First-principles data

According to r2SCAN meta-GGA, NbMoCu6 (space group P-6m2) (at 2 GPa) has a computed bandgap energy of 0.00 eV.
According to DFT (PBE), Pd3In (space group Pm-3m) has a DOS near EF (about ±0.2 eV) of 0.783 states/eV per atom and a Fermi velocity averaged over the Fermi surface of 3.583 10⁵ m/s.